Simulation summary

The metal atom (of those within 4 Å) whose 1s level changes most at an O vacancy (charge +2) in a-In–Ga–Zn–O with cation ratio In:Ga:Zn = 3:2:1 was studied in r2SCAN ΔSCF (remark: not checked against measurements; a learned potential made the glass; without the cell's charged background, about 0.2 eV higher per unit of positive charge), where its In 3d BE shift vs. the defect-free film's In mean (average of 4 In sites) equals 0.40 eV, its minimum In 3d core-level binding-energy shift over 4 In sites (relative to the In mean in the defect-free film) equals 0.19 eV and its ΔBE(In 3d) relative to the In mean in the defect-free film (max of 4 In sites) equals 0.68 eV.
Within transition-state theory on rev-vdW-DF2, a single Sn adatom on bare θ-TaN(0001), ending in Ta (remark: the same calculation in r2SCAN+rVV10 missed its lab check on barriers) is found to have a per-path rate constant for hopping in the lowest-barrier direction at 25 °C of 1.6e+09 s⁻¹, a per-path rate constant for hopping in the lowest-barrier direction at 100 °C of 6.7e+09 s⁻¹, a per-path rate constant for hopping in the lowest-barrier direction at 250 °C of 3.3e+10 s⁻¹ and a per-path rate constant for hopping in the lowest-barrier direction at 400 °C of 8.1e+10 s⁻¹.
Within LAK on r2SCAN geometries, an O atom (bonded to 1 In, 1 Ga and 1 Zn; 2.90 Å from the defect) at an O vacancy (charge 0; the missing O was bonded to 1 In and 2 Ga; nearest metals Ga at 1.5 Å, Ga at 1.6 Å, In at 2.3 Å, Zn at 3.1 Å and Ga at 3.4 Å) in a-In–Ga–Zn–O with cation ratio In:Ga:Zn = 1:1:2 (remark: such values missed their lab check; a learned potential made the glass) is found to have a C_Q(¹⁷O) of 4.59 MHz.
The reaction [C2H3O2]* + Hf(MeCp)2Me(OMe) → Me* + [C2H3O2]Hf(MeCp)2(OMe)* (Hf(MeCp)2Me(OMe) = methoxo(methyl)bis(methylcyclopentadienyl)hafnium) at a full inhibitor layer of acetic acid (bound by AcOH + OH* → C2H3O2* + H2O; 6.7 per nm²), less one molecule per cell, on OH-terminated amorphous HfO2 (6.7 OH nm⁻²) (slab cell with a surface area of 1.19 nm²) was studied in r2SCAN+rVV10 (remark: one patch of a glass that a learned potential made), where its partial charge of the reacting O atom at the transition state from Bader analysis equals -1.29 e and its partial charge of the reacting C atom at the transition state from Bader analysis equals -0.55 e.
Within r2SCAN+rVV10, a restructured amorphous Si3N4 surface bearing NH2 and NH following uptake of 5.2 HCl per nm² (A = 1.16 nm² per surface cell) (remark: a rebuilt layer, which a real surface needn't reach; one patch of a glass that a learned potential made) is found to have an average Bader charge, before surface modification, on surface N atoms that receive 1 added H of -2.44 e, a post-modification mean Bader charge of surface N bound to 1 added H of -2.07 e, an initial mean bond distance to back-bonded Si neighbours, intact bonds, for surface N that takes up 1 added H of 1.667 Å and a mean N–Si back-bond length after modification, intact back bonds of surface N bonded to 1 added H of 1.705 Å.
An O atom (bonded to 1 In and 2 Ga; 3.62 Å from the defect) at interstitial H (charge -1; as H on metal; nearest metals Ga at 1.6 Å, Zn at 2.9 Å, Ga at 3.2 Å, In at 3.2 Å and Ga at 3.3 Å) in amorphous InGaZnO4 was studied in DFT-r2SCAN (remark: not checked against measurements; a learned potential made the glass; usually not the lowest form at this charge; without the cell's charged background, about 0.2 eV higher per unit of positive charge; with the core hole its sign may differ), where its initial-state oxygen 1s core-electron binding energy minus its mean value in the film without defects equals 0.30 eV and its defect-induced initial-state shift in the O 1s binding energy of the same atom equals 0.01 eV.
Within DFT-r2SCAN, P21/c Hf0.5Zr0.5O2 with 6.25% of the cations replaced by C (σ = 0, single SQS configuration, Hf15Zr15C2O64) (remark: not checked against measurements) is found to have an energy referenced to the polar Pca21 structure of -58.8 meV per formula unit.
the unimolecular decomposition of WCl4(NH2)(g) to WCl3(NH2)(g) and Cl(g) was studied in B2GP-PLYP-D3(BJ)//ωB97X-D3(BJ) (remark: not checked against measurements), where its dissociation energy at 0 K equals 3.47 eV.
An In atom (bonded to 5 O at 2.08 to 2.22 Å) in amorphous form of In2O3 (melt-quench model no. 4, without defects) was studied in HSE06 on r2SCAN geometries (remark: such values missed their lab check, which had only other elements; a learned potential made the glass), where its quadrupole coupling constant C_Q of ¹¹⁵In equals 195 MHz.
Within HSE06 on r2SCAN+rVV10 geometries, polar orthorhombic ZrO2 (S.G. 29, Pca21), 1.56% O site vacancies, uncompensated (zero stress, Zr32O63 supercell, homogeneous polarization switching via the tetragonal phase) (remark: not checked against measurements) is found to have a ferroelectric switching barrier of 39.5 meV per formula unit.
A Cl_{C} center in 4H-SiC (P6_3mc, #186) (4H host, defect of charge +3 at the C site having 4 Si atoms 1.89 Å away) was studied in DFT-r2SCAN (remark: such values missed their lab check; the frozen core may make Si's shifts 10 to 20% too large), where its mean initial-state Si 2p binding energy shift of 3 atoms at 2.3 Å from the defect centre, relative to the pristine crystal equals 2.03 eV, its ΔEB(Si 2p) w.r.t. perfect bulk (initial-state approx., 1 atom, 2.4 Å from defect center) equals 2.07 eV and its ΔEB(Si 2p) w.r.t. perfect bulk (initial-state approx., 1 atom, 3.2 Å from defect center) equals 1.40 eV.
a short-circuited capacitor of tetragonal P4mm BaTiO3(001) with TiC(001) electrodes (17 cation planes thick, ending in TiO2, rock-salt TiC strained to fit the film, abrupt single-domain model, planes counted from the interface that the polarization points away from) was studied in r2SCAN+rVV10 (remark: not checked against measurements; the electrode is strained by up to 8.2%), where its average Bader charge of the cations in cation plane 13 equals 2.30 e, its average Bader charge of the cations in cation plane 14 equals 1.56 e, its average Bader charge of the cations in cation plane 15 equals 2.30 e, its average Bader charge of the cations in cation plane 16 equals 1.56 e and its average Bader charge of the cations in cation plane 17 equals 2.15 e.
the reaction Ni(acac)2(g) + Si2H6(g) → NiSi2(s) + 2 CH3C(O)CHCCH2(g) + 2 H2(g) + 2 H2O(g) (acac: acetylacetonate) was studied in ωB97M-V with measured sublimation enthalpies and rev-vdW-DF2's formation energy of the solid (remark: this method missed its lab check), where its ΔH_298K for the reaction equals 1.37 eV.
a substrate-free Hf0.5Zr0.5O2 film 5 cation layers thick, cut parallel to the (111) plane of the monoclinic P21/c crystal (Hf and Zr ordered in alternating planes, 4 × (O → NH) per face per 49 Å² surface cell) was studied in one-shot HSE06 on r2SCAN+rVV10 orbitals and geometries (remark: this method missed its lab check; sensitive to the arrangement of H; the k-mesh can miss a band edge), where its bulk-referenced ionization potential on the side with the higher vacuum level equals 6.39 eV and its bulk-referenced ionization potential on the side with the lower vacuum level equals 6.36 eV.
Within transition-state theory on r2SCAN-D4//PBE0-D3(BJ), the gas-phase reaction BiH2Et → BiH + C2H6 (remark: not checked against measurements; a structure keeps a stray imaginary mode; the products need a change of spin) is found to have a log10 of the high-pressure-limit rate constant in s⁻¹ at 200 °C of -2.1, a log10 of the high-pressure-limit rate constant in s⁻¹ at 300 °C of 0.6 and a log10 of the high-pressure-limit rate constant in s⁻¹ at 400 °C of 2.6.
Within HSE06 (partly with r2SCAN force constants) + T-matrix and Boltzmann transport, Mg on C's site in C (Fd-3m) (charge +1, 3 unpaired electrons, no free-carrier scattering, 1e20 defects/cm³) (remark: the same calculation in r2SCAN missed its lab check on dopants that give free carriers; leaves out scattering by the defect's spin or reorientation; from a small supercell, whose images affect the defect strongly) is found to have an avg. phonon-defect relaxation rate 1/τ_def (f = 4 THz) of 2.2 ns⁻¹, an avg. phonon-defect relaxation rate 1/τ_def (f = 6 THz) of 530 ns⁻¹, an avg. phonon-defect relaxation rate 1/τ_def (f = 8 THz) of 48 ns⁻¹, an avg. phonon-defect relaxation rate 1/τ_def (f = 12 THz) of 53 ns⁻¹, an avg. phonon-defect relaxation rate 1/τ_def (f = 16 THz) of 120 ns⁻¹ and an avg. phonon-defect relaxation rate 1/τ_def (f = 24 THz) of 110 ns⁻¹.
interstitial H near the SiO2/Si0.75Ge0.25(001) interface, with the Si0.75Ge0.25 strained to Si (distance to interface 1 = 5.6 Å, in a-SiO2, CN(O) = 1 at q = +1, CN(Si) = 1 at q = -1) was studied in TASK (remark: one site in one model; its depth differs with its charge; the same calculation in HSE06 missed its lab check), where its +1/-1 CTL relative to the Si0.75Ge0.25 VBM equals 0.21 eV.
A Sb_{B} center in c-BAs (charge +2, atom: B with 4 As at 2.05 to 2.08 Å, 3.5 Å from the defect) was studied in PBEsol ΔSCF on r2SCAN geometries (remark: such values missed their lab check, which had only other elements), where its B 1s core-level shift relative to the perfect crystal equals 0.84 eV.
Within ωB97M-V//ωB97X-D3(BJ), gaseous RhCp(C2H4)⁻ (anion of: (cyclopentadienyl)(ethylene)rhodium) is found to have a multiplicity of the electronic ground state of 2.
Within r2SCAN+rVV10 with HSE06 band edges, an I_{S} center in 2H-WS2 (remark: this method missed its lab check) is found to have a (+1/0) defect level above the top of the valence band of 1.18 eV and a (+1/0) defect level below the bottom of the conduction band of 0.41 eV.
The reaction Ru(tmm)(CO)3 → Ru(tmm)(CO)2* + CO* (with further changes of bonds; Ru(tmm)(CO)3 = tricarbonyl(trimethylenemethane)ruthenium) on NiSi(010) (bare, space group Pnma, shortest axis b) (slab cell with a surface area of 1.13 nm²) was studied in r2SCAN+rVV10 (remark: not checked against measurements; other bonds change too; the slab has a lower form), where its reaction energy to the adsorbed products, relative to the separated reactants equals -2.29 eV.
gaseous AlCl(SH)⁻ (singlet, anion of: chloro(sulfanyl)aluminium) was studied in ωB97X-D3(BJ), where its vibrational zero-point energy equals 0.282 eV.
the gas-phase dissociation RuEt(CO) → Ru(CO) + C2H5 was studied in B2GP-PLYP-D3(BJ)//ωB97X-D3(BJ) (remark: not checked against measurements), where its dissociation energy at 0 K equals 2.51 eV.
Within ωB97M-V//PBE0-D3(BJ), the gas-phase reaction Al(CH3CH(CH2)CH3)F2 → AlF2 + CH3CH(CH2)CH3 (remark: not checked against measurements) is found to have a ΔH_rxn at 298 K of 349.7 kJ mol⁻¹.
Within DFT-HSE06, a Si dangling bond (backed by three Si, a centre of the Pb family) near the interface of nitrided SiO2/Si(110) (d_int = 1.0 Å (in Si, from interface #2)) (remark: one site in one model) is found to have an integrated spin density in charge state +1 of 0.00 μ_B, a Si–Si bond length, the shortest bond of the Si atom, in charge state +1 of 2.315 Å and a partial charge of the silicon atom from intrinsic atomic orbitals, charge state +1 of 0.13 e.
HCN on Si-terminated Mo5Si3(110) was studied in RPBE//rev-vdW-DF2 (remark: the same calculation in rev-vdW-DF2 missed its lab check), where its adsorption energy (negative values indicate binding) equals -0.86 eV and its E_form (ref. CH4(g), NH3(g), H2(g)) equals 2.34 eV.
gaseous RhCl(CO) (name: carbonylchlororhodium) was studied in B2GP-PLYP-D3(BJ)//ωB97X-D3(BJ) (remark: not checked against measurements; a ground state's spin is unsure), where its IP_vert equals 9.72 eV, its ionization energy (adiabatic) equals 9.22 eV, its vertical electron affinity EA_v equals 2.86 eV and its adiabatic electron affinity EA_ad equals 3.07 eV.
Within B2GP-PLYP-D3(BJ)//ωB97X-D3(BJ), the electron-induced dipolar dissociation of gaseous Si(NCO)4 into Si(NCO)3⁺ and NCO⁻ (remark: not checked against measurements) is found to have a 0 K thermochemical threshold energy of 9.05 eV.
SiH3(NMe2) adsorbed on α-quartz SiO2(0001) with 9.7 geminal silanols per nm² (not dissociated, surface concentration 0.70E14 cm-2) was studied in rev-vdW-DF2//r2SCAN+rVV10 (remark: the same calculation in r2SCAN+rVV10 missed its lab check), where its E_ads (negative for stable adsorption) equals -0.54 eV.
the aqueous cleavage of the Si-O bond of Si(OH)-O at a bridgehead of the cage Si(OSiH2O)3SiH (a cluster model of SiO2) by HF with H3O⁺ (3 extra explicit H2O, [preassociated etchant] = 1 M, associative alternative to the lowest-energy path found) was studied in ωB97M-V/C-PCM//B3LYP-D4 (remark: this method missed its lab check), where its overall free-energy barrier ΔG‡ (25 °C, largest climb from the reactants or any earlier minimum) equals 78.6 kJ mol⁻¹.
The band of the B-F stretch of F bonded to B and Ru (one mode per cell) at the reacting site before the step F* + BF2* → BF3 (earlier: BF3 dissociates at its bond to F) on adsorbate-free Ru(0001) (A_cell = 1.0 nm²) was studied in DFT-PBEsol (remark: not checked against measurements), where its per-cell infrared absorption intensity for light polarized normal to the surface equals 37 km/mol.
The reaction ZrCl2* + F* + HCl(g) → ZrCl3* + HF(g) at the added Zr atom (originally bonded to 6 F) on β-ZrF4(100) with one ZrF4 adunit (A = 1.54 nm² per surface cell) was studied in rev-vdW-DF2//r2SCAN+rVV10 (remark: not checked against measurements), where its ligand uptake energy (negative = exothermic) equals 0.25 eV.